compound & symmetry & case & method & remark & result \\
\hline
MoPI & P63mc & sheet, 3 layers & DFT (LDA) & - & average DOS within approximately ±0.2 eV of the Fermi level 0.398 states/eV per atom \\
(110) orthorhombic FePt$_2$Ni surface & Pmmm, #47 & 6.5 Å thick & DFT-PBEsol & - & workfunction 5.32 eV \\
GeBi2Te4 & R-3m & sheet, 1 layer & DFT (LDA) & doubtful: it includes the strain energy of another functional's geometry & enthalpy of formation -0.12 eV atom⁻¹ \\
tetragonal HfO$_2$ (hafnium dioxide) & P4$_2$/nmc, #137 & Ti-on-Hf substitution, +0.5% (001) epitaxial strain, dopant fraction 1/8 & MACE-MPA-0 (machine-learned potential) & - & substitution energy E$_{sub}$ 1.78 eV \\
hexagonal InGaS$_2$ & P6$_3$mc, #186 & two-dimensional crystal, 1L & HSE06@PBE & doubtful & E$_{vac}$ − E$_{VBM}$ 7.07 eV \\
KNi2Se2 & I4/mmm & - & DFT (LDA) & - & average DOS within approximately ±0.2 eV of the Fermi level 1.128 states/eV per atom \\
trigonal GaAlNP & P3m1, #156 & - & DFT-PBEsol & - & lattice constant a 3.494 Å; c-axis length 11.50 Å \\
rhombohedral InGaO$_3$ & R32, #155 & - & DFT-PBE & - & lattice constant a 5.345 Å; c-axis length 14.12 Å; D$_{calc}$ 6.631 g/cm3; mean NN distance 2.057 Å; average distance d$_{avg}$ from Ga to the 6 nearest atoms 2.055 Å \\
(10$\bar{1}$0) trigonal NiCu$_2$Al$_3$ surface & P$\bar{3}$m1, #164 & 3.6 Å thick & optB86b-vdW & - & average DOS within approximately ±0.2 eV of the Fermi level 0.497 states/eV per atom \\
monoclinic In$_3$Ga$_4$P$_5$As$_2$ & Cm, #8 & Sn-on-In substitution (site 3 of 3), doped with 16.7% tin & DFT-PBE & - & lattice constant a 17.84 Å; b-axis lattice constant 4.093 Å; c-axis length 10.02 Å; mean distance between the dopant and its 4 nearest neighbours 2.626 Å; relative change in volume per atom 1.198 % \\
rhombohedral CuCrSe$_2$ (copper chromium diselenide) & R3m, #160 & (11$\bar{2}$0) facet, 3.7 Å thick & DFT-r2SCAN & - & average DOS within approximately ±0.2 eV of the Fermi level 0.417 states/eV per atom; near-E$_F$ spin polarization 100 %; largest local spin magnetic moment μ$_{spin}$ 3.295 μB \\
monoclinic InAl$_4$GaN$_6$ & Cm, #8 & - & HSE06@PBE & - & computed band gap E$_g$ 3.58 eV \\